Calculated properties

With G0W0@ωB97X-D3(BJ)//ωB97X-D3(BJ), we obtain for gaseous AlCl2(OtBu) (name: (tert-butoxo)dichloroaluminium) a binding energy of occupied level 1 (counted from the highest, with levels of like energy grouped) of 10.9 eV.

With ωB97X-D3(BJ), we obtain for the transition state of the gas-phase insertion SiH2I2 + SiF2 → SiHF2SiHI2 (singlet path) a magnitude of the imaginary frequency of 456 cm-1 and a total Hirshfeld charge on the first reactant's atoms of 0.00 e.

Calculations on the reaction O-H* + Hf(NEtMe)4 → O-Hf(NEtMe)3* + HNEtMe (first ligand exchange) on chlorinated α-Al2O3(0001) with 5.1 terminal Cl/nm² and 5.1 bridging OH/nm² (1.37 nm² surface cell) with r2SCAN+rVV10 (remark: not checked against measurements; other bonds change too) yield a reaction energy (from the separated reactants to the separated products) of 0.24 eV, a reaction energy (from the separated reactants to the adsorbed products, before desorption) of -0.43 eV and a desorption energy of the gaseous product of 0.67 eV.

Calculations on a Ga atom (bonded to 4 O; 3.43 Å from the defect) at an O vacancy (charge 0; the missing O was bonded to 3 Ga; nearest metals Ga at 1.6 Å, Ga at 2.0 Å, Ga at 2.1 Å, In at 3.3 Å and Ga at 3.4 Å) in amorphous In-Ga-O with In:Ga = 1:2 with HSE06 on r2SCAN geometries (remark: such values missed their lab check; a learned potential made the glass; includes a lasting rearrangement of the glass) yield a quadrupole coupling C_Q of ⁷¹Ga of 20.5 MHz.

With rev-vdW-DF2, we obtain for acac adsorbed on Rh(100) (acac: acetylacetonate) (remark: this method missed its lab check) a formation energy (against CH4(g), H2O(g) and H2(g)) of 3.72 eV.

With r2SCAN on HSE06 geometries, we obtain for H at an interstitial site neighboring a B dopant on a C site in 3C-silicon carbide (3C polytype, charge +1, spin 1/2, about C2v symmetry, nucleus: Si with 1 H at 1.72 Å, 3 C at 1.84 to 1.89 Å and 1 B at 2.03 Å, 2.03 Å from the atom with the most spin, mean of 2 alike) (remark: probably depends on the cell's size) a net spin on the atom (in its Voronoi cell) of 0.001 electrons.

Calculations on the reaction CH3CH2I* → CH3CHI* + H* on Ir(111) precovered with 2.9 PF3 per nm² (1.03 nm² cell) with rev-vdW-DF2 (remark: further bonds break past the saddle) yield a C-H distance in the transition state (breaking bond) of 1.31 Å, a magnitude of the transition state's imaginary frequency (rigid slab) of 379 cm-1, a net Bader charge on the adsorbate in the transition state of 0.32 e and a zero-point correction to the forward barrier of -0.13 eV.

Calculations on the decomposition of surface-bound HCOOH to surface-bound CHOH and O on Mo(110) with 2.7 coadsorbed N(CH3)2 per nm² (surface cell area 1.12 nm²) with r2SCAN+rVV10//rev-vdW-DF2 (remark: the same calculation in rev-vdW-DF2 missed its lab check on clean surfaces' barriers; the barrier may be too high, as the path starts above the reactants' lowest state; any barrier to entering the layer is left out) yield an energy of the transition state relative to the gas-phase reactant of -1.40 eV.

Calculations on S on O's site next to a vacancy of O in monoclinic HfO2 (space group P21/c) (on the O site with 3 Hf neighbours at a mean 2.08 Å and the O site with 3 Hf neighbours at a mean 2.08 Å, net spin 0 μB at charge 0 and 1 μB at charge -1, in a metastable form at charge 0) with HISS (remark: one charge is never the lowest (negative U); such values missed their lab check) yield a vertical photoionization energy (electron release from charge -1) of 1.46 eV.

With PBEsol, we obtain for (Mg, Hf)-codoped wurtzite AlN (25% and 25% of cation sites, respectively) with the dopants ordered into continuous columns parallel to c (Al24Mg12Hf12N48 cell relaxed to zero stress, P reversal in 48 f.u., lowest-energy path obtained with no constraints imposed) (remark: not checked against measurements) a switching barrier of 26.7 meV per formula unit.

With HSE06, we obtain for a substitutional Be impurity neighboring a substitutional Be impurity in diamond (carbon) (charge 0, spin 1, about C3v symmetry, nucleus: Be with 3 C at 1.77 Å and 1 Be at 1.86 Å, part of the defect, 1.77 Å from the atom with the most spin) a principal ⁹Be hyperfine value (smallest in size) of 6.82 MHz, a principal ⁹Be hyperfine value (middle in size) of 6.82 MHz and a principal ⁹Be hyperfine value (largest in size) of 10.2 MHz.

With r2SCAN, we obtain for Ge on Y's site next to Si on Y's site in cubic Y2O3 (space group Ia-3) (charge +2, C1 symmetry, local vibrational mode: the 3rd highest of 4 found about its light atoms) (remark: its lab check passed, but had no case like this) a harmonic wavenumber of 763 cm-1, a harmonic wavenumber (³⁰Si in place of ²⁸Si at the defect's Si) of 752 cm-1 and a harmonic wavenumber (¹⁸O in place of ¹⁶O at an O 1.69 Å from the defect's Si) of 747 cm-1.

Calculations on Ta on Sn's site next to a vacancy of Sn in rutile SnO2 (space group P42/mnm) (charge -2, spin 1/2, about C1 symmetry, nucleus: Sn with 6 O at 2.06 to 2.08 Å, 3.57 Å from the atom with the most spin) with HSE06 (remark: the isotropic part lacks core polarization) yield a principal ¹¹⁹Sn hyperfine value (smallest in size) of 21.0 MHz, a principal ¹¹⁹Sn hyperfine value (middle in size) of 22.9 MHz and a principal ¹¹⁹Sn hyperfine value (largest in size) of 24.1 MHz.

Calculations on an O atom (bonded to 1 In, 1 Ga and 2 Zn; 3.04 Å from the defect) at an O vacancy holding one H (charge -1; as H on metal; the missing O was bonded to 3 In and 1 Zn; nearest metals In at 1.8 Å, In at 2.1 Å, Zn at 2.2 Å, In at 2.3 Å and Ga at 3.2 Å) in amorphous oxide with a metal composition of In:Ga:Zn = 2:1:1 with r2SCAN (remark: not checked against measurements; a learned potential made the glass; it may ionize in a larger cell; metals trap two of the electrons, and in HSE06 such forms are almost never as stable as charge +1; without the cell's charged background, about 0.2 eV higher per unit of positive charge; with the core hole its sign may differ) yield an initial-state O 1s binding-energy shift (relative to its element's mean in the defect-free film) of -0.30 eV and an initial-state O 1s binding-energy shift (relative to the same atom without the defect) of -0.02 eV.

Calculations on vacancy-assisted Sb migration in RuAl (ruthenium aluminide) (space group Pm-3m) (Al sublattice, paired with V_Al, rich limits at the elemental references or the onset of spontaneous vacancy formation, other compounds not considered) with r2SCAN (remark: this method missed its lab check; a structure wasn't relaxed in its final electronic state; the vacancy wasn't relaxed in its final electronic state; diffusion in real samples may be far faster) yield an activation energy of diffusion with equilibrium vacancies (Ru-rich) of 5.68 eV and an activation energy of diffusion with equilibrium vacancies (Al-rich) of 7.10 eV.

Calculations on a Ga atom (bonded to 4 O; 3.20 Å from the defect) at an O vacancy holding one H (charge -1; as H on metal; the missing O was bonded to 2 In and 1 Ga; nearest metals In at 1.8 Å, In at 1.8 Å, Ga at 2.1 Å, In at 3.1 Å and Ga at 3.2 Å) in amorphous oxide with a metal composition of In:Ga:Zn = 4:2:3 with LAK on r2SCAN geometries (remark: such values missed their lab check; a learned potential made the glass; it may ionize in a larger cell; metals trap two of the electrons, and in HSE06 such forms are almost never as stable as charge +1) yield a quadrupole coupling C_Q of ⁷¹Ga of 16.2 MHz.

With r2SCAN, we obtain for an O atom (bonded to 1 Ga and 2 Zn; 2.97 Å from the defect) at an O vacancy (charge 0; the missing O was bonded to 2 Ga and 2 Zn; nearest metals Ga at 1.3 Å, Zn at 1.8 Å, Zn at 2.0 Å, Ga at 2.4 Å and Ga at 3.2 Å) in amorphous oxide with a metal composition of In:Ga:Zn = 1:2:1 (remark: such values missed their lab check; a learned potential made the glass; includes a lasting rearrangement of the glass) a quadrupole coupling C_Q of ¹⁷O of 4.67 MHz and a field-gradient asymmetry η of 0.72.

Calculations on an O atom (bonded to 4 In; 3.07 Å from the defect) at interstitial H (charge -1; as a hydroxyl; nearest metals In at 2.3 Å, In at 2.6 Å, In at 2.7 Å, In at 2.9 Å and In at 3.0 Å) in amorphous In2O3 with LAK on r2SCAN geometries (remark: such values missed their lab check; a learned potential made the glass; metals trap two of the electrons, and in HSE06 such forms are almost never as stable as charge +1; includes a lasting rearrangement of the glass) yield a quadrupole coupling C_Q of ¹⁷O of 1.45 MHz.

With HSE06, we obtain for F on O's site next to W on Hf's site in HfZrO4 (space group Pc) (polar orthorhombic phase, Hf and Zr in alternate (001) planes, charge -1, spin 1, on the O site with 2 Hf and 1 Zr at a mean 2.11 Å, about C1 symmetry, nucleus: Zr with 7 O at 2.04 to 2.28 Å, 3.39 Å from the atom with the most spin) a net spin on the atom (in its Voronoi cell) of 0.009 electrons, a net s spin on the atom (in its PAW sphere) of 0.003 electrons and a net d spin on the atom (in its PAW sphere) of 0.007 electrons.

With RPBE, we obtain for an unsaturated bond on a Si atom bonded to three other Si atoms, close to the interface of SiO2 on Si(001), model 3 (0.8 Å into the Si from interface 2, total charge 0, reaction: Si• + H2O → Si-OH + H) (remark: one path at one site in one model; the bonds that change differ from those named; the released atom ends up bonded, not free; an end point may not be fully relaxed; the path dips below its end; the products have a lower arrangement; not checked against measurements) a reverse barrier of 0.70 eV.

Calculations on the reaction SiHCl3(g) → SiCl3* + H* (dissociative adsorption) at facing atoms of two dimer rows (bare Si and bare Si) on pristine Si(001)(2×1) (2.36 nm² supercell) with transition-state theory on r2SCAN+rVV10 (remark: this method missed its lab check on barriers; a bare dimer is flat rather than buckled in some state; a spin crossing wasn't calculated) yield a log10 of the rate constant of crossing the barrier in s⁻¹ (from the adsorbed state, 800 °C) of 8.9 and a log10 of the rate constant of crossing the barrier in s⁻¹ (from the adsorbed state, 1000 °C) of 9.5.

Calculations on a Si monovacancy near the interface between HfSiO4 and Si(001) (8.6 Å from interface 1 into the Si, upper (001) Si face in contact with HfSiO4, 4×Si bonds at the site, EF at Si valence-band top, chemical potential from Si) with HSE06 (remark: one site in one model; a nearby site is lower; a lower state of another sort isn't counted; not checked against measurements) yield a formation energy (charge +2) of 4.21 eV.

With rev-vdW-DF2, we obtain for SiH4 adsorbed on Si-terminated TaSi2(10-12) precovered with 7.9 Br per nm² (surface cell area 1.53 nm²) (remark: the surface itself rearranges; it may split as it lands; the layer has a lower arrangement that the search missed; may include a further rebuilding of the surface) a net Bader charge on the adsorbate of 0.00 e, a work function change on adsorption of -0.01 eV and a highest harmonic wavenumber of the adsorbate of 2179 cm-1.

Calculations on CH3CNCH3* → CH3CNCH2* + H* on Co/Si-terminated CoSi2(110) with harmonic transition-state theory on rev-vdW-DF2 (remark: this method missed its lab check on barriers) yield a log10 of the forward rate constant in s⁻¹ (200 °C) of 1.8, a log10 of the forward rate constant in s⁻¹ (300 °C) of 3.7, a log10 of the forward rate constant in s⁻¹ (400 °C) of 5.0 and a log10 of the backward rate constant in s⁻¹ (300 °C, per site at unit coverages) of 6.7.

Calculations on an In atom (bonded to 6 O at 2.04 to 2.39 Å) in amorphous In-Zn-O with In:Zn = 2:1 (quenched sample no. 3, free of defects) with r2SCAN with semicore states (remark: such values missed their lab check, which had only other elements; a learned potential made the glass) yield a quadrupole coupling C_Q of ¹¹⁵In of -232 MHz.

Calculations on a single Ge-for-Ti substitution 2.8 Å deep in the Si/Ti-terminated C54-TiSi2(131) slab (a < b < c setting, Ge relaxes off-site) with RPBE on rescaled rev-vdW-DF2 geometries (remark: the same calculation in rev-vdW-DF2 missed its lab check on pure metals; metastable, as a structure with a displaced host atom lies lower) yield a substitution energy (Ge taken from solid Ge, Ti returned to solid Ti) of 3.86 eV and a segregation energy (from the like site 4.6 Å deep, negative if this site is favored) of 0.01 eV.

Calculations on the H3PO4-mediated aqueous hydrolysis of the Si-O linkage of the cluster Si(OH)3-OPO(OH)2 (phosphosilicate glass model) (1 M etchant, 3 more waters treated explicitly, associative channel) with LC-ωPBE-D3(BJ)/SMD//B3LYP-D4 (remark: this method missed its lab check) yield a Gibbs energy barrier at 25 °C (largest rise from the reactants or any minimum reached first) of 51.9 kJ/mol and a log10 of the Eyring rate per bond in s⁻¹ (25 °C, 1 mol/L of etchant) of 3.7.

With r2SCAN, we obtain for an In atom (with a share of the trapped electrons; neighbours O at 2.14, 2.16, 2.17 and 2.28 Å; nearest metal In at 2.95 Å; 1.53 Å from the defect) at an O vacancy with one H 3.4 Å away (charge -1; as H on metal; the missing O was bonded to 2 In, 1 Ga and 1 Zn; the metals nearest to the vacant site are In at 1.5 Å, In at 1.8 Å, In at 2.6 Å, In at 2.8 Å and Ga at 3.4 Å) in amorphous oxide with a metal composition of In:Ga:Zn = 2:3:1 (remark: a learned potential made the glass; metals trap two of the electrons, and in HSE06 such forms are almost never as stable as charge +1) a gain of s electrons in the atom's sphere (relative to the same atom without the defect) of 0.09.

Calculations on ferromagnetic Co(0001) with one Co atom at a depth of 1.9 Å replaced by Ir with rev-vdW-DF2 yield a height of Ir above the clean surface's top atoms of -1.91 Å, a displacement of Ir from the lattice site of 0.03 Å, a distance from Ir to the nearest Co of 2.48 Å, a Bader charge of Ir of -0.57 e, a change in the slab's magnetic moment of -0.9 μB and a largest displacement of a host atom of 0.10 Å.

Calculations on the recoil ejection of F from the surface of SiO2 α-cristobalite (101) with 4.9 Q3 silanols per nm², subsequently modified by adding 0.6 HF per nm² (1.63 nm² slab at 0 K, F launched along the outward normal from 1.62 Å below the top atom, 1 bond to substrate Si) with r2SCAN molecular dynamics (remark: not checked against measurements) yield an outward kinetic energy left to the F once it has escaped (estimated after a recoil of 8.628 eV) of 0.34 eV, an outward kinetic energy left to the F once it has escaped (estimated after a recoil of 8.96 eV) of 0.83 eV and an outward kinetic energy left to the F once it has escaped (estimated after a recoil of 10.31 eV) of 1.96 eV.

With r2SCAN, we obtain for a Ga atom (neighbours O at 1.80, 1.87, 1.87 and 1.88 Å; nearest metal In at 3.09 Å; 2.67 Å from the defect) at interstitial H (charge +1; as a hydroxyl; nearest metals In at 2.6 Å, Ga at 2.7 Å, In at 2.7 Å, In at 3.3 Å and In at 3.4 Å) in amorphous In-Ga-Zn oxide (In:Ga:Zn = 10:1:1) (remark: such values missed their lab check; a learned potential made the glass; includes a lasting rearrangement of the glass) a quadrupole coupling C_Q of ⁷¹Ga of 23.6 MHz and a field-gradient asymmetry η of 0.82.

With HSE06 (partly with r2SCAN force constants) + T-matrix and Boltzmann transport, we obtain for a Na dopant on a Ga site in GaN (gallium nitride) (charge state +1, 3 unpaired electrons, free-carrier scattering neglected, defect concentration 1 × 10²⁰ cm⁻³) (remark: the same calculation in r2SCAN missed its lab check on dopants that give free carriers; the defect's scattering is probably a little low; leaves out scattering by the defect's spin or reorientation; the change in the bonds probably reaches beyond the atoms calculated; from a small supercell, whose images affect the defect strongly) a mean phonon-defect scattering rate (1 THz) of 0.48 ns⁻¹, a mean phonon-defect scattering rate (1.5 THz) of 2.5 ns⁻¹, a mean phonon-defect scattering rate (2 THz) of 8.5 ns⁻¹, a mean phonon-defect scattering rate (3 THz) of 55 ns⁻¹, a mean phonon-defect scattering rate (4 THz) of 140 ns⁻¹ and a mean phonon-defect scattering rate (6 THz) of 70 ns⁻¹.